First-principles data

- IrB₃ (P6₃/mmc, No. 194), (101̄2) surface: DFT-r2SCAN work function 4.83 eV
- Hf2CN (R-3m), (10-14) surface: r2SCAN+rVV10 work function 2.75 eV
- Co2Si-type Ni₂Ge, (100) surface, no spin: DFT-r2SCAN work function 4.80 eV
- Y₂HgTl (Fm3̄m, No. 225), (110) surface: DFT-r2SCAN work function 3.63 eV
- Mg₂Au (Pnma, No. 62), (101) surface: DFT-r2SCAN work function 3.77 eV
- Sc2In2S (R-3m), (10-14) surface: DFT-r2SCAN work function 3.53 eV
- GdZrCu4Si4 (P4/mmm), (112) surface: DFT-r2SCAN work function 4.51 eV
- La5Sb3 (P63/mcm), (10-12) surface: DFT-r2SCAN work function 2.91 eV
- Ti₅GaSb₂ (I4/mcm, No. 140), (101) surface: DFT-r2SCAN work function 3.82 eV
- PtCu₂Zn (P4/mmm, No. 123), (212) surface: DFT-r2SCAN work function 4.66 eV
- Ba₅In₂Bi₆ (Pbam, No. 55), (120) surface: r2SCAN+rVV10 work function 3.25 eV
- Sc₃Ga₂Ge₃ (I4cm, No. 108), (310) surface: DFT-r2SCAN work function 4.21 eV